compound	system	functional	remark	result	expt.
Pd-for-Ni substitution at the NiSi/Si interface, NiSi(101) ∥ Si(111)	1.95×10¹⁴ cm⁻²	HSE06 hybrid DFT	a nearly equal site gives another shift; an idealized interface; the same calculation in r2SCAN failed its lab check	electron Schottky barrier height 0.50 eV; barrier height for hole injection from the contact 0.66 eV	-
Fm-3m TaN(100) on P-3m1 BaMg2Sb2(10-11)	-	r²SCAN+rVV10 with HSE06 band edges	this method failed a lab check: a barrier's change between two metals on one substrate	electron barrier height 0.04 eV; hole barrier height 1.12 eV	-
film of HfIr3 on 6H-SiC (0001)	-	r²SCAN with HSE06 band edges	this method failed its lab check	electron barrier height 1.11 eV; hole barrier height 1.80 eV	-
HfRu (110)/La2Hf2O7 (110)	-	r²SCAN+rVV10 with HSE06 band edges	this method failed a lab check: a barrier's change between two metals on one substrate	electron barrier height 1.94 eV; hole barrier height 3.97 eV	-
Ta3B2 (100)/ZnTe (110)	-	r²SCAN+rVV10 with HSE06 band edges	this method failed a lab check: a barrier's change between two metals on one substrate	electron barrier height 0.71 eV; hole barrier height 1.32 eV	-
monolayer GeS/CoSi2 (110) interface	-	r²SCAN+rVV10 with HSE06 band edges	the sheet didn't stay whole; this method failed a lab check: a barrier's change between two contacts, against spectra	electron barrier height 1.262 eV; hole barrier height 1.138 eV	-
film of RhSi on Si (111)	-	r²SCAN with HSE06 band edges	this method failed its lab check	electron barrier height 0.59 eV; hole barrier height 0.53 eV	RhSi on Si: Schottky barrier for electrons = 0.69 eV ((100) face, n-type), Schottky barrier for holes = 0.34 eV (p-type)
Hf2Ge (211)/CaO (100)	-	r²SCAN+rVV10 with HSE06 band edges	this method failed a lab check: a barrier's change between two metals on one substrate	electron barrier height 1.07 eV; hole barrier height 4.24 eV	-
film of Hf3Ge2 on Si (001)	-	r²SCAN with HSE06 band edges	-	electron barrier height 0.23 eV; hole barrier height 0.89 eV	-
film of AuGa2 on Si (001)	-	r²SCAN with HSE06 band edges	this method failed its lab check	electron barrier height 0.78 eV; hole barrier height 0.34 eV	-
monolayer MoSe2 with an a-HfO2 overlayer	-	r²SCAN with hybrid band edges	a learned potential made the glass; this method failed its lab check	CBM of HfO2 relative to MoSe2 1.911 eV; VBM of MoSe2 relative to HfO2 2.522 eV	-
film of K on ZnS (110)	-	r²SCAN with HSE06 band edges	this method failed a lab check: a barrier's change between two contacts on one III–V crystal; this method failed a lab check: a barrier's change between two nitrides or other such compounds on Si or Ge	electron barrier height 0.04 eV; hole barrier height 3.31 eV	-
BePd on 6H-SiC(000-1)	-	r²SCAN with HSE06 band edges	this method failed its lab check	electron barrier height 0.98 eV; hole barrier height 1.93 eV	-
Pt in place of Ni at the interface of NiSi(101) on Si(111)	1.95×10¹⁴ per cm²	r2SCAN meta-GGA	an idealized interface; this method failed its lab check	electron Schottky barrier height 0.35 eV; barrier height for hole injection from the contact 0.43 eV	-
Si with an a-Nd2O3 overlayer	-	r²SCAN with hybrid band edges	a learned potential made the glass; this method failed its lab check; 4f levels left out	CBM of Nd2O3 relative to Si 1.434 eV; VBM of Si relative to Nd2O3 2.401 eV	-
TiAl3 (101)/rhombohedral GeTe (11-20)	-	r²SCAN+rVV10 with HSE06 band edges	this method failed a lab check: a barrier's change between two metals on one substrate	electron barrier height 0.41 eV	-